Simulation summary

crystal & space group & theory & result \\
\hline
AgSbSe & No. 2 & r2SCAN+rVV10 & bulk modulus 26 GPa \\
Zn$_{3}$WO$_{6}$ & No. 146 & r²SCAN & density 7.36 g/cm³; energy above competing phases 58 meV/atom; cohesive energy 4.82 eV/atom \\
Li$_{4}$CrSi$_{5}$N$_{10}$ & No. 8 & HSE & calculated band gap 2.5 eV \\
SrInRhO$_{4}$ & No. 186 & r²SCAN & density 6.52 g/cm³; energy above competing phases 316 meV/atom; cohesive energy 4.61 eV/atom \\
α-PbO2-type GeO2 & Pbcn & AFQMC on the volume (against r2SCAN) & correction by AFQMC to the volume 0.1 % \\
YMnNi$_{2}$As$_{2}$ & No. 164 & r²SCAN & lead of parallel spins over the best other order -11 meV per magnetic atom \\
ZnSc$_{3}$HfNb$_{5}$N$_{10}$ & No. 20 & r²SCAN & bulk modulus 280 GPa \\
ScFeSi & Pnma & r²SCAN & density 4.64 g/cm³; energy above competing phases -5 meV/atom; cohesive energy 5.06 eV/atom; states at Fermi level 0.41 per eV per atom \\